The initial uptake of isopropoxodimethylaluminium with no inhibitor on Mo(110) (clean) vs. a-SiO2 (4.1 OH nm⁻²) (at 10 Pa precursor) was studied in transition-state theory on optB88-vdW//r²SCAN+rVV10 (no better than guessing on published processes) (remark: r2SCAN+rVV10 missed its lab check on sticking probabilities; first steps on ideal surfaces, not a film's selectivity; one patch of a glass that a learned potential made; the reference surface relaxed to a lower form; the slab has a lower form; this approach missed its lab check on selectivity; uptake on Mo(110) may be too high; uptake on SiO2 may be too high), where its log10 of the ratio of the uptake rate on Mo(110) to that on SiO2 at 150 °C equals 0.0, its log10 of the ratio of the uptake rate on Mo(110) to that on SiO2 at 250 °C equals 0.0 and its log10 of the ratio of the uptake rate on Mo(110) to that on SiO2 at 350 °C equals 0.0.